| Formula | System | Method | Remark | Ru 3d5/2 chemical shift referenced to the substrate's own Ru 3d5/2 line [eV] | Ru 3d5/2 core-level shift excluding final-state screening, relative to the same line of the substrate [eV] | Final-state contribution to the Ru 3d5/2 core-level shift relative to the substrate peak [eV] |
|---|---|---|---|---|---|---|
| bare RuAl(110) surface | surface Ru atom (bonded to H, 6 Al and 4 Ru; level with the adsorbate-free surface's top heavy atom) beside reacted Si(OEt)4 (split into C6H15O3Si (on Al and Ru) and C2H5O (on Al and Ru)), surface coverage 1.00 nm⁻² | r²SCAN ΔSCF on r²SCAN+rVV10 geometries | its lab check passed, but had no case like this; other products may be lower | -0.24 | -0.14 | -0.10 |